the intermediate in the aqueous cleavage of the Ti-N bond of Ti(OH)3-NHTi(OH)3 (a cluster model of the oxidised surface of a nitride of Ti) by HF with H3O⁺ (3 further explicit waters, etchant at 1 mol/L, its parts already together, a path on which the metal first binds the new group; at this point: with the bond whole and a new group other than water on the metal) was studied in ωB97M-V/SMD//B3LYP-D4, where its WBI(Ti–N_leaving) equals 0.56.
Within PBEsol on r2SCAN geometries, a substitutional Rh atom in Ru in P63/mmc (remark: not checked against measurements) is found to have an E_sol(Rh) vs. bulk Rh of -0.02 eV.
initially adsorbate-free monoclinic ZrO2(001) (restructured, HF uptake of 8.4 molecules nm⁻²) (1.07 nm² cell) was studied in r2SCAN+rVV10 (remark: a rebuilt layer, which a real surface needn't reach), where its E_vac(modified) − E_vac(unmodified), each relative to the potential deep in the slab equals -0.31 eV.
Pd substituting for Ni in Ni3Si in Pm-3m was studied in optB86b-vdW on r2SCAN geometries (remark: not checked against measurements), where its solution energy of Pd relative to bulk Pd and bulk Ni equals 0.42 eV.